{"compound": "shorted FeCAP made of (001)-oriented Pca21 ZrO2 and Mo(110) electrodes", "system": "8 cation planes thick, bcc Mo strained to fit the film, abrupt single-domain model, polarization counted from cubic fluorite, with 1/2 O removed and 1/2 N added for each outermost cation at its top interface, polarized toward the top interface, at the interface that the polarization points toward", "method": "r2SCAN+rVV10", "remark": "not checked against measurements; the film reconstructed here", "furthest extent of the film's oxygen beyond its last cation layer towards the electrode [Å]": 0.92}
{"compound": "a shorted capacitor of wurtzite AlN (0001) between Pt(111) electrodes", "system": "8 cation planes thick, fcc Pt strained to fit the film, abrupt single-domain model, with 1/3 N removed and 1/3 O added for each outermost cation at its top interface, polarized away from the top interface, at the interface that the polarization points away from", "method": "r2SCAN+rVV10", "remark": "not checked against measurements; an electrode reconstructed", "furthest extent of the film's oxygen beyond its last cation layer towards the electrode [Å]": 0.25}